First-principles data

formula, space group, case, theory, remark, formation energy from the elements [eV atom⁻¹], experimental value
Al6As4BiSb, C222, -, PET-OMat-S (machine-learned potential), -, -0.29, -
WMoSe4 (tungsten molybdenum selenide), "C2/m, #12", "2D sheet, thickness 1 layer", LDA, doubtful: it includes the strain energy of another functional's geometry, -0.55, -
Ti2Nb3N5, P-6m2, -, PET-MAD-S 1.6 (machine-learned potential), -, -1.52, -
Ca3MgF8 (calcium magnesium fluoride), "Pm-3m, #221", -, PW91, -, -3.83, -
BaSrZrTiO6, "F-43m, #216", -, r2SCAN, -, -3.50, -
Cu3Al, Pmmn, -, r2SCAN, -, -0.20, Cu3Al (phase not stated): formation enthalpy -16.8 kcal/mol (298 K)
HfZrTiGeO8, "P2, #3", -, PBEsol, -, -2.97, -
Ni3Al4, C2/m, -, PBE, doubtful: it includes the strain energy of another functional's geometry, -0.40, -
Mg4AlSb (magnesium aluminum antimonide), "R-3m, #166", -, PET-MAD-S 1.6 (machine-learned potential), -, -0.17, -
Zn2SeS, "Pmn21, #31", -, revPBE+D3, doubtful: it includes the strain energy of another functional's geometry, -0.73, -
Al3GaAs4 (aluminum gallium arsenide), "P-43m, #215", -, r2SCAN, -, -0.59, -
Ge2SSe, "P21/m, #11", "2D sheet, thickness 1 layer", rev-vdW-DF2, -, -0.19, -
Ta-Al compound TaAl, "P-6m2, #187", -, PBE, -, -0.19, "TaAl (phase not stated): formation enthalpy -19.2 kcal/mol, or -0.416 eV/atom (298 K)"
sulvanite-type copper tantalum telluride, -, -, r2SCAN, doubtful: it includes the strain energy of another functional's geometry, -0.34, -
GaFe3O6 (gallium iron oxide), "R3, #146", -, r2SCAN+rVV10, doubtful: it includes the strain energy of another functional's geometry, -1.62, -
SnGe3O8, "C2, #5", -, WC, doubtful: it includes the strain energy of another functional's geometry, -1.54, -
Fe2PtNi, Pmmm, -, PBE, doubtful: it includes the strain energy of another functional's geometry, -0.14, -
GaScAl2O6 (gallium scandium aluminum oxide), "R3, #146", -, SevenNet-l3i5 (machine-learned potential), -, -2.81, -
PbCl2, Fm-3m, -, r2SCAN, doubtful: it includes the strain energy of another functional's geometry, -1.38, "PbCl2 (C23, Pnma): formation enthalpy -359.1 kJ/mol, or -1.241 eV/atom (298 K)"
Mg-Cu-Ag compound MgCuAg, "Imma, #74", -, WC, -, -0.10, -
ScTi2TaO8, I-4, -, PBEsol, doubtful: it includes the strain energy of another functional's geometry, -3.16, -
Y2TaNbO8, P2, -, PBE, -, -3.29, -
Y-Ir compound Y5Ir3, "P4/ncc, #130", -, PBEsol, doubtful: it includes the strain energy of another functional's geometry, -0.73, -
ZrSnSeS3, -, sheet, PBE, doubtful: it includes the strain energy of another functional's geometry, -0.87, -
CrAsBr, R3m, -, PBEsol, -, -0.20, -
MgPdPt2N3F3, "Pm, #6", -, r2SCAN, doubtful: it includes the strain energy of another functional's geometry, -0.61, -
LiPO2H2, "C2/m, #12", -, PBE+D3(BJ), -, -1.39, -
Al4AsP3, "P-43m, #215", -, PBEsol, -, -0.53, -
CoCuGe2, Pmn21, -, PET-OMat-S (machine-learned potential), -, -0.05, -
BaNi2Al9, P6/mmm, -, PET-OMat-S (machine-learned potential), -, -0.38, -
TaNb2Ge6 (tantalum niobium germanide), "C222, #21", -, PET-MAD-S 1.6 (machine-learned potential), -, -0.28, -
TiTa2N3, I4/mmm, -, PET-OMAD-S (machine-learned potential), -, -1.40, -